Computed values

Calculations on Ca3La2 in #12 with DFT (r2SCAN) yield a volume of 40.9 Å³/atom.
With r2SCAN+SOC, we obtain for Tl2Cu6Se3S in #8 (remark: doubtful: it includes the strain energy of another functional's geometry) a mixing enthalpy with respect to C2/m TlCu3Se2 and C2/m TlCu3S2 of 5.114 meV per atom.
With MACE-MPA-0 (machine-learned potential), we obtain for SrAl2HfO6 in #146 a VRH shear modulus G of 87.00 GPa, a VRH Young's modulus of 219.6 GPa, a second-order elastic constant C11 of 331.8 GPa, a second-order elastic constant C12 of 124.5 GPa, a second-order elastic constant C13 of 64.87 GPa and a second-order elastic constant C33 of 244.0 GPa.
With DFT (r2SCAN), we obtain for HfPdNi2Ge2 in P4mm (+2% biaxial strain in the (001) plane) a volume of 14.9 Å³/atom.